r²SCAN predicts that SrCoAl4 in No. 51 has a mean Bader basin volume (Sr) of 19.4 Å³, a mean Bader basin volume (Co) of 32.2 Å³ and a mean Bader basin volume (Al) of 15.4 Å³.

r²SCAN+rVV10 shifted to the HSE06 gap predicts that KLiMgBr4 in No. 11 has a refractive index at 589 nm (along b) of 1.72, a refractive index at 589 nm (at 16° from c) of 1.73 and a refractive index at 589 nm (at 28° from a) of 1.74.

r²SCAN gives LaZrRh2 in No. 123 a nearest neighbours (Zr–Rh) of 2.78 Å and a nearest neighbours (La–Rh) of 3.19 Å.

r²SCAN predicts that V3C2P in No. 194 has an elastic constant (C11) of 429 GPa, an elastic constant (C12) of 120 GPa, an elastic constant (C13) of 195 GPa, an elastic constant (C33) of 410 GPa and an elastic constant (C44) of 206 GPa.

r²SCAN shifted to the HSE06 gap + spin-orbit coupling predicts that CsKI2 in No. 166 has a refractive index at long wavelengths of 1.72, an electronic permittivity of 2.95, a refractive index at 589 nm of 1.76, a birefringence at long wavelengths of 0.006, a birefringence at 589 nm of 0.007 and a Abbe number of 26.

r²SCAN gives CrCo7 in P-6m2 a site moments (Cr) of -2.82 μB.

r²SCAN+rVV10 gives Ge2SbSe3 in No. 11 a reflectance (450 nm) of 42 %, a reflectance (550 nm) of 42 %, a reflectance (633 nm) of 39 % and a reflectance (650 nm) of 39 %.

r²SCAN gives ZrCu4In in F-43m a mean Bader charge (Zr) of 1.48 e, a mean Bader charge (Cu) of -0.38 e and a mean Bader charge (In) of 0.05 e.